First-principles data

Formula  Symmetry  System  Method  Remark  Result
monoclinic Rb<sub>2</sub>PbCeSe<sub>4</sub>  P2/m  -  r²SCAN+rVV10  -  E<sub>form</sub> -1.5 eV atom⁻¹
rhombohedral Ti<sub>3</sub>VTe<sub>8</sub>  R-3m  -  r²SCAN+rVV10  -  plasma frequency ω<sub>p</sub> 1.73 eV; Fermi-surface rms average of v<sub>F</sub> 2.84 ×10⁵ m/s; ρλ 63.2 ×10⁻¹⁶ Ω m²; lowest plasma frequency ω<sub>p</sub> 0.48 eV; ω<sub>p</sub>,max 2.09 eV; resistivity × MFP along the best axis 45.2 ×10⁻¹⁶ Ω m²
monoclinic AgGa<sub>5</sub>Al<sub>4</sub>  C2/m  -  r²SCAN  -  EFG tensor eigenvalue V<sub>zz</sub> for Ag -4.31 ×10²¹ V/m²; Ag quadrupolar asymmetry parameter η<sub>Q</sub> 0.04
Ca2Zn4GaGe3  P-4m2  -  r²SCAN  -  Im ε<sub>inter</sub> at ħω = 0.5 eV 19; Im ε<sub>inter</sub> at ħω = 0.75 eV 20; Im ε<sub>inter</sub> at ħω = 1 eV 14; Im ε<sub>inter</sub> at ħω = 1.25 eV 11; Im ε<sub>inter</sub> at ħω = 1.5 eV 11; Im ε<sub>inter</sub> at ħω = 2 eV 20
chalcopyrite InGaSb<sub>2</sub>  -  -  r²SCAN + spin-orbit coupling  -  valence-band spin splitting 0.00 meV; spin-splitting parameter α of the valence band 0.06 eV Å; spin splitting Δ<sub>CB</sub> 0.00 meV; conduction-band spin-splitting coefficient α 0.07 eV Å
CaB2O4  Cc  -  r²SCAN  -  CBM effective mass 3.50 m_e
tetragonal Ca<sub>2</sub>Pt<sub>3</sub>CuSn<sub>4</sub>  P-4m2  -  r²SCAN  -  Re ε<sub>r</sub> at 633 nm wavelength -8.5; dielectric loss factor ε″ at 633 nm wavelength 13
Tl2Cu2US4  C2/m  -  r²SCAN shifted to the HSE06 gap  -  computed E<sub>onset</sub> − E<sub>g</sub> 0.67 eV; E<sub>onset</sub> (direct absorption, α = 10/μm) 2.79 eV; direct contribution to the absorption coefficient at 589 nm 0.00 per μm; theoretical maximum power conversion efficiency of a 0.5 μm thick solar cell from direct absorption 10.3 %
cubic TaRuIrZn  F-43m  Ru-99 Mossbauer data  r²SCAN  -  Ru isomer shift δ (vs. Ru metal) -0.39 mm/s; Mössbauer quadrupole coupling of ruthenium 0.00 mm/s
cubic CuV<sub>2</sub>Se<sub>2</sub>S<sub>2</sub>  F-43m  -  r²SCAN  -  average Bader charge of Cu 0.54 e; average Bader charge of V 1.47 e; average Bader charge of Se -0.77 e; average Bader charge of S -0.97 e
cubic Ba<sub>2</sub>InRhO<sub>6</sub>  Fm-3m  -  r²SCAN  -  mean Bader atomic volume of barium 21.6 Å3; mean Bader atomic volume of indium 10.7 Å3; mean Bader atomic volume of rhodium 10.0 Å3; mean Bader atomic volume of oxygen 12.4 Å3
orthorhombic La<sub>3</sub>PtSi<sub>3</sub>  Imm2  -  r²SCAN  -  modulus of elasticity in shear 34.2 GPa; Young's modulus 89.0 GPa; transverse contraction ratio 0.30; D<sub>calc</sub> 6.74 g/cm^3; hydrostatic bulk modulus 74.9 GPa; universal elastic anisotropy index 0.26
orthorhombic Ti<sub>3</sub>WMo<sub>2</sub>B<sub>4</sub>  Amm2  -  r²SCAN  metallic, and in good metals electrons carry most of the heat  electronic thermal conductivity from the Wiedemann–Franz law at 300 K 45 W m⁻¹ K⁻¹; Pugh ratio (K/G) 1.31; longitudinal elastic wave velocity (v<sub>l</sub>) 7.96 km/s; shear sound velocity 4.89 km/s; average sound speed v<sub>avg</sub> 5.40 km/s; Debye characteristic temperature 717 K; minimum lattice thermal conductivity 2.0 W m⁻¹ K⁻¹
tetragonal NaBaAgGeS<sub>4</sub>  I-4  -  r²SCAN  -  Ge–S nearest-neighbor distance 2.22 Å; Ag–S nearest-neighbor distance 2.58 Å; Na–S nearest-neighbor distance 2.74 Å; Ba–S nearest-neighbor distance 3.32 Å
tetragonal Sc<sub>5</sub>Pd<sub>4</sub>Au  P4/mmm  -  r²SCAN  -  absorption cross section per unit volume of a small sphere in water from 400 to 700 nm 31 μm²/μm³; absorption cross section per unit volume of a small sphere in water from 700 to 1350 nm 6.4 μm²/μm³
monoclinic C<sub>18</sub>H<sub>16</sub>  P2<sub>1</sub>/c  -  r²SCAN+rVV10  -  electron effective mass m<sub>e</sub>* at 2° from the (001) normal 3.1 m_e; m<sub>e</sub>* along b 5.8 m_e; electron effective mass along a direction 2° from [100] 22 m_e
V2Pd5Pt4  P2/m  -  r²SCAN  -  V 3d electron count per atom (filled states) 3.8; occupied V 3d band centre relative to E<sub>F</sub> -2.47 eV; Pd 4d electron count per atom (filled states) 9.3; occupied Pd 4d band centre relative to E<sub>F</sub> -2.67 eV; Pt 5d electron count per atom (filled states) 8.9; occupied Pt 5d band centre relative to E<sub>F</sub> -3.69 eV
rhombohedral LaRu<sub>2</sub>RhGa<sub>4</sub>  R-3m  -  r²SCAN  -  Rh quadrupolar asymmetry parameter η<sub>Q</sub> 0.00
CdHClF2  P21/m  -  r²SCAN+rVV10  -  computed bandgap 3.2 eV
AcIClF  R3m  -  HSE  -  computed bandgap 4.7 eV
Fe5Al4  I4/mmm  -  r²SCAN  -  mean Bader atomic volume of iron 15.0 Å3; mean Bader atomic volume of aluminum 10.3 Å3
monoclinic Na<sub>3</sub>Pm<sub>2</sub>YSe<sub>6</sub>  C2/m  -  r²SCAN+rVV10  -  valence-band separation E<sub>v1</sub> − E<sub>v2</sub> 0.00 eV
hexagonal SrGe<sub>2</sub>  P6<sub>3</sub>mc  -  r²SCAN  -  first-neighbor distance r(Ge–Ge) 2.58 Å; Sr–Ge nearest-neighbor distance 3.12 Å
orthorhombic Y<sub>2</sub>Ni<sub>2</sub>Pt  Immm  -  r²SCAN  -  unscreened plasma energy of the conduction electrons 3.68 eV; smallest eigenvalue of the unscreened plasma frequency tensor 3.19 eV; energy of the lowest plasmon mode 11.58 eV; −ε′/ε″ (633 nm) 0.03; solar absorptance at zero transmittance 42 %; visible light transmittance of a 10 nm film 23 %
tetragonal Rb<sub>3</sub>Li<sub>2</sub>F<sub>5</sub>  I4/mmm  -  r²SCAN  -  Rb 4p electron count per atom (filled states) 6.0; occupied Rb 4p band center relative to the valence band maximum -7.30 eV; F 2p electron count per atom (filled states) 5.8; occupied F 2p band center relative to the valence band maximum -0.74 eV
orthorhombic LiSiON  Pca2<sub>1</sub>  -  HSE  -  computed bandgap 7.1 eV
triclinic AlSeCl<sub>7</sub>  P1  -  r²SCAN + spin-orbit coupling  -  valence-band spin splitting 29 meV; spin splitting Δ<sub>CB</sub> 52 meV
monoclinic Ti<sub>2</sub>Nb<sub>4</sub>Al<sub>3</sub>C<sub>3</sub>  C2/c  -  r²SCAN  -  mean Bader atomic volume of titanium 9.9 Å3; mean Bader atomic volume of niobium 14.8 Å3; mean Bader atomic volume of aluminum 19.3 Å3; mean Bader atomic volume of carbon 11.5 Å3
melilite-type Pr<sub>2</sub>Be<sub>2</sub>GeO<sub>7</sub>  -  -  r²SCAN  -  CBM effective mass 0.55 m_e
Sc5Mg2Ag2Zn  P4/mbm  -  r²SCAN  -  Sc 3d electron count per atom (filled states) 2.0; occupied Sc 3d band centre relative to E<sub>F</sub> -1.29 eV; Ag 4d electron count per atom (filled states) 9.7; occupied Ag 4d band centre relative to E<sub>F</sub> -5.81 eV; Zn 3d electron count per atom (filled states) 9.9; occupied Zn 3d band centre relative to E<sub>F</sub> -7.28 eV
rhombohedral La<sub>3</sub>Ni<sub>7</sub>Zn<sub>2</sub>  R-3m  -  r²SCAN  -  absorption cross section per unit volume of a small sphere in water from 400 to 700 nm 14 μm²/μm³; absorption cross section per unit volume of a small sphere in water from 700 to 1350 nm 4.0 μm²/μm³
monoclinic Ta<sub>2</sub>V<sub>2</sub>C<sub>3</sub>  C2/m  -  r²SCAN  -  Im ε<sub>inter</sub> at ħω = 0.5 eV 53; Im ε<sub>inter</sub> at ħω = 0.75 eV 37; Im ε<sub>inter</sub> at ħω = 1 eV 27; Im ε<sub>inter</sub> at ħω = 1.25 eV 23; Im ε<sub>inter</sub> at ħω = 1.5 eV 21; Im ε<sub>inter</sub> at ħω = 2 eV 21